DFT results

crystal	symmetry	system	measured	functional	remark	result
rhombohedral Co₂NiGe₂	R3m	uniaxially strained by +0.8% along [112̄0]	-	GGA-PBEsol	-	lowest optical phonon at the zone centre (negative if imaginary) 134.1 cm⁻¹
rocksalt TlCl	-	-	TlCl (phase not stated): electron mass = 0.551 m_e (polaron mass, at 5 K or lower, cyclotron resonance)	GGA-PBEsol	-	electron effective mass 0.32 m_e
WVGe2Si2	Amm2	-	-	PET-OMat-S (machine-learned potential)	-	lowest optical phonon at the zone centre (negative if imaginary) 133.3 cm⁻¹
tetragonal MnTlAl₂	I4/mmm	-	-	DFT-LDA	not the ground state	density of states within about 0.2 eV of the Fermi level 0.574 states/eV per atom; mean Fermi velocity 5.090 10⁵ m/s; spin polarisation near the Fermi level -5.52 %; largest spin moment on one atom 3.017 μB
rhombohedral Cd₂Hg₂Zn₃Te₇	R3m	-	-	GGA-PBEsol	-	formation energy -0.30 eV/atom
Sc2S2Te	Immm	-	-	optB88-vdW	-	hole mass (harmonic mean over directions) 0.277 m_e
MgMoN2	P63/mmc	-	-	GGA-PBEsol	without LO-TO splitting	highest zone-center phonon 779 cm-1
orthorhombic HfZr₂CN₂	Immm	-	-	HSE06 hybrid DFT	doubtful: it includes the strain energy of another functional's geometry	formation energy -1.62 eV/atom
CsK2LaI6	R3	-	-	mBEEF	doubtful	hole mass (harmonic mean over directions) 5.727 m_e
rhombohedral InGeTe₂	R3̄m	uniaxially strained by -0.5% along [11̄00]	-	PET-OMat-S (machine-learned potential)	without LO-TO splitting	highest zone-center phonon 154 cm-1
orthorhombic ordered Ga₀.₅Al₀.₅P₀.₂₅As₀.₇₅	Fmm2	-	-	PET-OMat-S (machine-learned potential)	-	volume 22.9 Å³/atom
chalcopyrite CuBS₂	-	+3% biaxial strain parallel to (110), zero out-of-plane strain	-	MS-PBEl	-	energy relative to the unstrained cell 19.50 meV/atom; mean in-plane stress, positive in tension 7.478 GPa
orthorhombic Ta₃Rh₅	Cmmm	-	-	BEEF-vdW	-	elastic Debye temperature 334.4 K
tetragonal RhPd	P4/mmm	-	-	GGA-PBEsol	-	resistivity from phonons at 300 K (in the basal plane) 8.124 μΩ cm; resistivity from phonons at 300 K (along c) 7.597 μΩ cm; electron-phonon coupling constant λ 0.385; electrons' mean free path at 300 K 5.796 nm
Cu2ZnSnSeTe3	Cm	+3% biaxial strain in the (001) plane	-	PET-OMat-S (machine-learned potential)	-	lowest optical phonon at the zone centre (negative if imaginary) 50.47 cm⁻¹
hexagonal CaSiTeO₆	P6̄c2	+4.5% strain along [0001], no Poisson relaxation	-	HSE06 hybrid DFT	-	calculated band gap 5.34 eV